Within r2SCAN meta-GGA, PbHgEu (P6$_3$mc, #186) is found to have a mean atoms-in-molecules (AIM) basin volume for Eu of 22.6 Å3, a mean atoms-in-molecules (AIM) basin volume for Hg of 31.0 Å3 and a mean atoms-in-molecules (AIM) basin volume for Pb of 33.9 Å3.
Rb2GeI2Cl2 (I4/mmm) was studied in r2SCAN+rVV10, where its effective mass of electrons in the (001) plane equals 0.23 m_e and its c-axis electron effective mass equals 4.1 m_e.
NH4SnBr3 (R3) was studied in HSE06 hybrid DFT, where its calculated E$_{gap}$ equals 2.10 eV.
Within r2SCAN meta-GGA, MnNbP (P2$_1$/m, #11) is found to have a net magnetic moment μ of 0.22 μ_B/atom.
Within r2SCAN+rVV10, K2OsBr4Cl2 (C2/m) is found to have an atomic volume of 28.2 Å³ per atom.
Sr2ZnTiS5 (Cmc21) was studied in r2SCAN shifted to the HSE06 gap, where its long-wavelength index of refraction equals 2.67, its high-frequency dielectric constant ε$_∞$ equals 7.15, its real refractive index (589 nm) equals 3.25, its long-wavelength Δn equals 0.270, its refractive-index anisotropy at 589 nm equals 0.751 and its E$_{onset}$ (direct absorption, α = 1/μm) equals 1.42 eV.
Within r2SCAN meta-GGA, CuThSi (P-6m2, #187) is found to have a spectral extent of optical hyperbolicity of 0.00 eV and a mean interband ε″ (800–2500 nm) of 19.
Within r2SCAN meta-GGA, NbTi$_2$Hf (P4/mmm, #123) is found to have a Bader partial charge averaged over Hf sites of -0.05 e, a Bader partial charge averaged over Ti sites of 0.51 e and a Bader partial charge averaged over Nb sites of -0.98 e.